Calculated properties

- C14 Laves phase BaMg2, crystal structure from r2SCAN: HSE06 + Boltzmann transport with a constant mean free path (remark: the same calculation in r2SCAN missed its lab check; so anisotropic that a polycrystal's value can lie far from the mean) apparent carrier density from the size of the mean Hall coefficient at 295 K 0.912 ×10²² cm⁻³, Hall mobility at 295 K per nm of mean free path 2.91 cm²/(V s)
- Li4Sr3Sb4 (space group Immm), r2SCAN structure, axes a < b < c: r²SCAN + spin-orbit coupling + Boltzmann transport with a constant mean free path (remark: the same calculation in r2SCAN missed its lab check; without dispersion, so weakly bound layers or chains may lie too far apart; so anisotropic that a polycrystal's value can lie far from the mean) apparent carrier density from the size of the mean Hall coefficient at 295 K 0.0542 ×10²² cm⁻³, Hall mobility at 295 K per nm of mean free path 8.39 cm²/(V s)
- NaCl-type tin antimonide, crystal structure from r2SCAN: LAK + Boltzmann transport with a constant mean free path (remark: the same calculation in r2SCAN missed its lab check; without dispersion, so weakly bound layers or chains may lie too far apart) apparent carrier density from the size of the mean Hall coefficient at 295 K 3.74 ×10²² cm⁻³, Hall mobility at 295 K per nm of mean free path 1.63 cm²/(V s)
- WRh3 (space group P63/mmc), r2SCAN structure: PBEsol + Boltzmann transport with a constant mean free path (remark: the same calculation in r2SCAN missed its lab check) apparent carrier density from the size of the mean Hall coefficient at 295 K 5.85 ×10²² cm⁻³, Hall mobility at 295 K per nm of mean free path 1.05 cm²/(V s)
- Zr5CuSb3 (space group P63/mcm), crystal structure from r2SCAN: HSE06 + Boltzmann transport with a constant mean free path (remark: the same calculation in r2SCAN missed its lab check; so anisotropic that a polycrystal's value can lie far from the mean) apparent carrier density from the size of the mean Hall coefficient at 295 K 1.54 ×10²² cm⁻³, Hall mobility at 295 K per nm of mean free path 1.71 cm²/(V s)
- La4MgIr (space group F-43m), crystal structure from r2SCAN: r²SCAN + Boltzmann transport with a constant mean free path (remark: this method missed its lab check; the bands' parts of the mean Hall coefficient nearly cancel, so unequal scattering could change even its sign) apparent carrier density from the size of the mean Hall coefficient at 295 K 1.10 ×10²² cm⁻³, Hall mobility at 295 K per nm of mean free path 1.27 cm²/(V s)
- Zr4CuP (space group P4/mcc), r2SCAN structure: LAK + Boltzmann transport with a constant mean free path (remark: the same calculation in r2SCAN missed its lab check) apparent carrier density from the size of the mean Hall coefficient at 295 K 5.10 ×10²² cm⁻³, Hall mobility at 295 K per nm of mean free path 0.695 cm²/(V s)
- NbVP (space group Pnma), geometry optimized at the r²SCAN level, axis convention b < a < c: HSE06 + Boltzmann transport with a constant mean free path (remark: the same calculation in r2SCAN missed its lab check) apparent carrier density from the size of the mean Hall coefficient at 295 K 3.87 ×10²² cm⁻³, Hall mobility at 295 K per nm of mean free path 1.37 cm²/(V s)